Computed values

- (100) Al₁₆Pd₇Hf₆ surface (#225): r²SCAN specific surface energy 1.84 J/m2
- (211) IrCr₃N surface (#221): r²SCAN specific surface energy 2.41 J/m2
- MgCd4Te5 (P3m1), (11-20) surface: r²SCAN+rVV10 specific surface energy 0.36 J/m2
- (100) RuNi surface (#123), no spin: r²SCAN specific surface energy 2.74 J/m2
- (201) ordered Mg₂.₅Zn₀.₅N₂ surface (#59): r²SCAN specific surface energy 1.11 J/m2
- (110) RuTcHf₂ surface (#225): r²SCAN specific surface energy 2.62 J/m2
- Tl2O3 (R-3c), (01-12) surface: r²SCAN specific surface energy 0.88 J/m2
- (100) face-centered cubic Th surface: r²SCAN specific surface energy 1.18 J/m2
- (0001) Bi₃Se₄ surface (#166): r²SCAN+D4 specific surface energy 0.13 J/m2
- (101) V₂Ti₂C₃ surface (#12): r²SCAN specific surface energy 2.31 J/m2
- (010) PtGeS surface (#29): r²SCAN specific surface energy 0.76 J/m2
- In5Sn2Bi5 (C2/m), (113) surface: RPBE (remark: perhaps lowered by a distortion) specific surface energy 0.15 J/m2
- (010) BaO₄ surface (#15): r²SCAN specific surface energy 0.27 J/m2
- (111) ordered Mg₀.₀₆₂₅Zn₀.₉₃₇₅BeTe₂ surface (#119): r²SCAN specific surface energy 0.35 J/m2
- (121) CuIrHf surface (#74): r²SCAN specific surface energy 2.22 J/m2
- TaBe3 (R-3m), (0001) surface: r²SCAN specific surface energy 2.85 J/m2
- (011̄2) spinel Al₅MgO₇N surface (#160): r²SCAN (remark: may be polar) specific surface energy 2.13 J/m2
- (010) IrBaO₂ surface (#63): r²SCAN specific surface energy 0.65 J/m2
- (110) CaFeO₅As surface (#2): r²SCAN+U specific surface energy 0.45 J/m2
- (211) Fe₄YSi₂ surface (#58): r²SCAN specific surface energy 1.98 J/m2
- (031) Nb₃N surface (#62): r²SCAN specific surface energy 2.51 J/m2
- (312) PdRhNb₆ surface (#200): r²SCAN specific surface energy 2.57 J/m2
- (202̄1) Nb₄SiC₂ surface (#194): r²SCAN specific surface energy 2.30 J/m2
- (213̄0) Hg₂Pd₃K surface (#191): r²SCAN specific surface energy 0.83 J/m2